DFT results

r2SCAN+U+rVV10 gives tetragonal Rb2MnF5 (#123) a calculated density of 3.64 g cm⁻³ and a decomposition energy (negative if stable) of -4 meV per atom.